1. La2Ir2Zn (space group Immm): r2SCAN (remark: metallic, and in good metals electrons carry most of the heat) electronic thermal conductivity by Wiedemann Franz at 300 K 15 W/(m K), bulk over shear modulus 4.50, longitudinal sound speed 3.57 km/s, transverse sound speed 1.48 km/s, mean sound speed 1.67 km/s, Debye temperature 178 K, minimum lattice thermal conductivity 0.46 W/(m K)
2. TiZn3 (space group P63/mmc): r2SCAN (remark: metallic, and in good metals electrons carry most of the heat) electronic thermal conductivity by Wiedemann Franz at 300 K 25 W/(m K), bulk over shear modulus 2.32, longitudinal sound speed 5.09 km/s, transverse sound speed 2.66 km/s, mean sound speed 2.98 km/s, Debye temperature 364 K, minimum lattice thermal conductivity 0.98 W/(m K)
3. LaRu3B2 (space group P6/mmm): r2SCAN (remark: metallic, and in good metals electrons carry most of the heat) electronic thermal conductivity by Wiedemann Franz at 300 K 20 W/(m K), bulk over shear modulus 2.15, longitudinal sound speed 6.17 km/s, transverse sound speed 3.30 km/s, mean sound speed 3.69 km/s, Debye temperature 461 K, minimum lattice thermal conductivity 1.2 W/(m K)
4. Fe2Zn (space group P-3m1): r2SCAN (remark: metallic, and in good metals electrons carry most of the heat) electronic thermal conductivity by Wiedemann Franz at 300 K (PBEsol) 88 W/(m K), bulk over shear modulus 2.31, longitudinal sound speed 5.31 km/s, transverse sound speed 2.79 km/s, mean sound speed 3.12 km/s, Debye temperature 404 K, minimum lattice thermal conductivity 1.2 W/(m K)
5. CaAuSn (space group Imm2): r2SCAN (remark: metallic, and in good metals electrons carry most of the heat) electronic thermal conductivity by Wiedemann Franz at 300 K 21 W/(m K), bulk over shear modulus 1.85, longitudinal sound speed 3.63 km/s, transverse sound speed 2.03 km/s, mean sound speed 2.26 km/s, Debye temperature 233 K, minimum lattice thermal conductivity 0.51 W/(m K)
6. WB2 (space group Pmmn): r2SCAN (remark: metallic, and in good metals electrons carry most of the heat) electronic thermal conductivity by Wiedemann Franz at 300 K 75 W/(m K), bulk over shear modulus 1.27, longitudinal sound speed 7.42 km/s, transverse sound speed 4.60 km/s, mean sound speed 5.07 km/s, Debye temperature 712 K, minimum lattice thermal conductivity 2.1 W/(m K)
7. Ti2ZnSb3 (space group P-4m2): r2SCAN (remark: metallic, and in good metals electrons carry most of the heat) electronic thermal conductivity by Wiedemann Franz at 300 K 15 W/(m K), bulk over shear modulus 1.56, longitudinal sound speed 4.90 km/s, transverse sound speed 2.88 km/s, mean sound speed 3.19 km/s, Debye temperature 349 K, minimum lattice thermal conductivity 0.80 W/(m K)
8. Zr3Si2 (space group P4/mbm): r2SCAN (remark: metallic, and in good metals electrons carry most of the heat) electronic thermal conductivity by Wiedemann Franz at 300 K 21 W/(m K), bulk over shear modulus 1.45, longitudinal sound speed 6.72 km/s, transverse sound speed 4.02 km/s, mean sound speed 4.45 km/s, Debye temperature 499 K, minimum lattice thermal conductivity 1.2 W/(m K)
9. Y3Sb2Te (space group P-3m1): r2SCAN+rVV10 (remark: metallic, and in good metals electrons carry most of the heat) electronic thermal conductivity by Wiedemann Franz at 300 K (r2SCAN) 33 W/(m K), bulk over shear modulus 1.62, longitudinal sound speed 4.46 km/s, transverse sound speed 2.59 km/s, mean sound speed 2.88 km/s, Debye temperature 277 K, minimum lattice thermal conductivity 0.56 W/(m K)
10. Ni5SnSb (space group P4/mmm): r2SCAN (remark: metallic, and in good metals electrons carry most of the heat) electronic thermal conductivity by Wiedemann Franz at 300 K 45 W/(m K), bulk over shear modulus 3.03, longitudinal sound speed 5.05 km/s, transverse sound speed 2.42 km/s, mean sound speed 2.72 km/s, Debye temperature 337 K, minimum lattice thermal conductivity 0.95 W/(m K)
11. Hf4GaGe (space group I422): r2SCAN (remark: metallic, and in good metals electrons carry most of the heat) electronic thermal conductivity by Wiedemann Franz at 300 K 23 W/(m K), bulk over shear modulus 1.47, longitudinal sound speed 4.58 km/s, transverse sound speed 2.73 km/s, mean sound speed 3.03 km/s, Debye temperature 335 K, minimum lattice thermal conductivity 0.77 W/(m K)
12. RuGa2Al6 (space group P-62m): r2SCAN (remark: metallic, and in good metals electrons carry most of the heat) electronic thermal conductivity by Wiedemann Franz at 300 K (PBEsol) 47 W/(m K), bulk over shear modulus 1.81, longitudinal sound speed 6.09 km/s, transverse sound speed 3.43 km/s, mean sound speed 3.82 km/s, Debye temperature 453 K, minimum lattice thermal conductivity 1.1 W/(m K)